First-principles data

When a regular O atom near the interface of Al2O3 on As-terminated In0.5Ga0.5As(001) (1.0 Å into the amorphous Al2O3 from interface 1, the upper As-terminated (001) face of In0.5Ga0.5As against Al2O3, total charge +1, reaction: H in a bond of the channel → H on the interface's O) is calculated with HISS (remark: one path at one site in one model; not checked against measurements), the forward activation energy is 0.88 eV, the activation energy for the reverse reaction, E_a,r is 0.63 eV and the reaction energy is 0.25 eV.

When a regular Si-O bond near the interface of SiO2 on the polar faces of 4H-SiC (model 3) (0.2 Å into the amorphous SiO2 from interface 1, the Si face, (0001), of 4H-SiC against SiO2, total charge 0, reaction: Si-O + H2O → Si-OH + H-O) is calculated with HSE (remark: one path at one site in one model; a route with other bond changes is lower; an end point may not be fully relaxed; HSE06 and r2SCAN have different tops; not checked against measurements), the forward activation energy is 1.52 eV and the activation energy for the reverse reaction, E_a,r is 1.75 eV.